| Compound | System | Method | Remark | Fermi level above the 4H-SiC VBM at which charge states +1 and -1 have equal formation energy [eV] |
|---|---|---|---|---|
| V_Si near the interface of SiO<sub>2</sub> on the 4H polytype of SiC, (1-100) face | 3.7 Å past interface 1 into 4H-SiC, position bonded to 4 carbon atoms | HISS | one site in one model; a metastable level in HSE06; the defect moves or rebonds away from this site; the same calculation in HSE06 missed its lab check | 2.17 |